First-principles data

DD-r2SCAN run on wurtzite AlN [P63mc], Ag on Al's site, net spin 3 μB at charge +1 and 2 μB at charge 0 (remark: such barriers missed their lab check, and real ones can be far lower) finished: classical hole capture barrier at charge 0 from the configuration coordinate diagram = 0.56 eV, activation barrier for capture of a hole at charge 0, Marcus model = 0.50 eV
HISS run on m-hafnium(IV) oxide, Ti on the Hf site complexed with N in an interstitial position, spin-polarized, total moment 0 μB at charge state +1 and 1 μB at charge state 0, not the lowest-energy structure but a metastable one at charge state 0 (remark: one charge is never the lowest (negative U); the host also self-traps holes; such barriers missed their lab check, and real ones can be far lower) finished: classical hole capture barrier at charge 0 from the configuration coordinate diagram = 2.01 eV, activation barrier for capture of a hole at charge 0, Marcus model = 1.77 eV
DD-r2SCAN run on wurtzite GaN [P63mc], vacancy of Ga next to interstitial F, net spin 0 μB at charge -2 and 1 μB at charge -3 (remark: a lower electronic state was found; one charge is never the lowest (negative U); one vibration describes it poorly; such barriers missed their lab check, and real ones can be far lower) finished: classical electron capture barrier at charge -2 from the configuration coordinate diagram = 0.78 eV
HISS run on alpha-quartz silicon(IV) oxide [P3221, no. 154], F on the O site complexed with Hf on the Si site, spin-polarized, total moment 1 μB at charge state 0 and 0 μB at charge state -1, not the lowest-energy structure but a metastable one at charge state -1 (remark: it has rearranged away from the named sites; one charge is never the lowest (negative U); one vibration describes it poorly; such barriers missed their lab check, and real ones can be far lower) finished: classical electron capture barrier at charge 0 from the configuration coordinate diagram = 0.34 eV, E_b (Marcus), electron capture, q = 0 = 0.31 eV, activation barrier for capture of a hole at charge -1, Marcus model = 1.32 eV
DFT (r2SCAN) run on β-trisilicon tetranitride [P63/m, no. 176], C on the Si site complexed with a missing N atom, N site with Si coordination number 3 and average bond distance 1.74 Å, supercell moment 0 μB for charge -1, 1 μB for charge -2, metastable atomic arrangement for charge -1 (remark: such barriers missed their lab check, and real ones can be far lower) finished: classical electron capture barrier at charge -1 from the configuration coordinate diagram = 0.34 eV, E_b (Marcus), electron capture, q = -1 = 0.32 eV, classical hole capture barrier at charge -2 from the configuration coordinate diagram = 2.49 eV, activation barrier for capture of a hole at charge -2, Marcus model = 1.68 eV
DD-r2SCAN run on monoclinic zirconium(IV) oxide [P21/c, no. 14], N in an interstitial position, spin-polarized, total moment 0 μB at charge state +3 and 1 μB at charge state +2 (remark: from an extrapolated curve; such barriers missed their lab check, and real ones can be far lower) finished: classical electron capture barrier at charge +3 from the configuration coordinate diagram = 2.10 eV
hybrid DFT (HSE06) run on indium gallium zinc oxide [P2/m, no. 10], Mg on the Zn site complexed with F in an interstitial position, ordered-cation model, N↑ − N↓ equivalent to 1 μB at q = 0 and 0 μB at q = -1 (remark: the same atoms are lower as another defect; such barriers missed their lab check, and real ones can be far lower) finished: classical electron capture barrier at charge 0 from the configuration coordinate diagram = 0.01 eV
DFT (r2SCAN) run on HfZrO4 [Pc], La on Zr's site next to a vacancy of O, on the O site with 1 Hf + 2 Zr neighbours at a mean 2.11 Å, net spin 0 μB at charge +1 and 1 μB at charge 0 (remark: from an extrapolated curve; such barriers missed their lab check, and real ones can be far lower) finished: classical electron capture barrier at charge +1 from the configuration coordinate diagram = 0.02 eV
hybrid DFT (HSE06) run on alpha-quartz germanium(IV) oxide, missing Ge atom, spin-polarized, total moment 1 μB at charge state -1 and 0 μB at charge state -2, not the lowest-energy structure but a metastable one at charge state -1 (remark: one charge is never the lowest (negative U); the carrier changes its orbital on the way; one vibration describes it poorly; such barriers missed their lab check, and real ones can be far lower) finished: classical electron capture barrier at charge -1 from the configuration coordinate diagram = 0.11 eV
HISS run on 4H-carborundum [P63mc, no. 186], C-on-Si antisite complexed with F on the C site, on a hexagonal Si lattice site and a quasi-cubic C lattice site, total spin moment 0 μB in the +1 charge state and 1 μB in the 0 charge state (remark: may be a broken-symmetry spin state; the carrier changes its orbital on the way; one vibration describes it poorly; from an extrapolated curve; such barriers missed their lab check, and real ones can be far lower) finished: classical hole capture barrier at charge 0 from the configuration coordinate diagram = 0.38 eV
DFT (r2SCAN) run on zinc blende gallium monoarsenide, Mo on the Ga site, spin-polarized, total moment 1 μB at charge state 0 and 0 μB at charge state -1 (remark: the spin is unsure; one charge would lose its carrier to a band; such barriers missed their lab check, and real ones can be far lower) finished: classical electron capture barrier at charge 0 from the configuration coordinate diagram = 0.06 eV, E_b (Marcus), electron capture, q = 0 = 0.06 eV
DD-r2SCAN run on diamond cubic Si [Fd-3m], Ga on Si's site next to In on Si's site, net spin 1 μB at charge -1 and 0 μB at charge -2 (remark: the pair isn't bound at some charges; such barriers missed their lab check, and real ones can be far lower) finished: classical electron capture barrier at charge -1 from the configuration coordinate diagram = 0.02 eV, E_b (Marcus), electron capture, q = -1 = 0.02 eV, activation barrier for capture of a hole at charge -2, Marcus model = 1.22 eV